Simulation summary

[PBEsol] Fe3Co2Pd(110) surface in P4/mmm, #123, film thickness 7.7 Å: density of states within about 0.2 eV of the Fermi level = 0.834 states/eV per atom, spin polarisation near the Fermi level = -56.95 %, largest spin moment on one atom = 2.953 μB
[PBEsol] MoVS4, two-dimensional crystal: work function = 6.0 eV
[optPBE-vdW] MnFeSi in P3m1, #156, neutral V_Si defect (next to 5 Fe and 3 Mn), 36-atom simulation cell (remark: not the ground state; doubtful: the moment doesn't fit the electron count, so bands are partly filled on this k-mesh): net spin moment of the cell = 25.05 μB, largest spin moment on one atom = 2.465 μB
[PBEsol] CsRbTe3 in Cmc21, #36: lowest optical phonon at the zone centre (negative if imaginary) = 34.84 cm⁻¹
[PBEsol] U2RhC2 in I4/mmm: density of states within about 0.2 eV of the Fermi level = 1.627 states/eV per atom, spin polarisation near the Fermi level = 53.65 %, largest spin moment on one atom = 0.613 μB
[AM05] NbRhP in Pnma, #62, neutral V_Nb defect, 24-atom simulation cell: density of states within about 0.4 eV of the Fermi level = 0.513 states/eV per atom
[r²SCAN] Be3HgTeS3 in R3m, #160: transverse speed of sound in a polycrystal = 2.689 km/s, elastic Debye temperature = 334.4 K
[r²SCAN] ZrIrAs in P-62m, (10-10) surface, 17.0 Å film (remark: doubtful: it includes the strain energy of another functional's geometry): surface energy = 1.7 J/m²
[HISS] Ag3PTe4(100) surface in Pmn21, #31, film thickness 8.7 Å: electron affinity = 3.2 eV
[HSE06] Sc5Ru4Ga(110) surface in P4/mmm, #123, film thickness 9.1 Å: work function = 4.0 eV
[HSE06] La3Ag3In in P-1, #2: theoretical band gap = 0.0 eV
[DD-PBE0] Y2H2BrI3 in P3m1, #156: theoretical widest gap near the Fermi level = 4.066 eV, theoretical gap between filled and empty levels = 4.066 eV
[r²SCAN] TaCoSi in Pnma, #62: lattice constant a = 6.180 Å, lattice constant b = 3.629 Å, lattice constant c = 6.974 Å
[OFR2] TaSn3SSe7 in P3m1, #156: density of states within about 0.4 eV of the Fermi level = 0.204 states/eV per atom
[r²SCAN] NaIrPb2O6 in R3, In substituting for Pb (site 1 of 2), 1 in 6: density of states within about 0.4 eV of the Fermi level = 0.427 states/eV per atom
[r²SCAN+SOC] Au5Ga2Ge2(110) surface in C2/m, #12, film thickness 10.5 Å: density of states within about 0.2 eV of the Fermi level = 0.329 states/eV per atom
[r²SCAN] HfTi2C2N(11-20) surface in P3m1, #156, film thickness 7.8 Å: mean distance to the nearest neighbour = 2.094 Å, distance between the film's outermost nuclei = 6.331 Å, shortest distance between two atoms = 2.010 Å
[r²SCAN] C15b MgPrNi4: density of states within about 0.4 eV of the Fermi level = 1.153 states/eV per atom, spin polarisation near the Fermi level = 63.14 %, largest spin moment on one atom = 1.908 μB
[HSE03] Fe2Pd8Sb in C2/m, (100) surface, 20.0 Å film: work function = 4.3 eV
[r²SCAN] Cd3S2O in Cc, #9: volume = 22 Å³ per atom
[LDA] Pb3S2Se(001) surface in Immm, #71, film thickness 12.7 Å: electron affinity = 3.8 eV
[SevenNet-l3i5 (machine-learned potential)] Sc3GaO in Cmcm: energy of formation = -1.5 eV per atom
[r²SCAN] Na6CdGe2 in C2/m, #12: energy of formation = -0.1 eV per atom
[HSE06] Ba2SrZn2Ga2(11-20) surface in R-3m, #166, film thickness 4.5 Å (remark: doubtful: it includes the strain energy of another functional's geometry): surface energy = 0.5 J/m²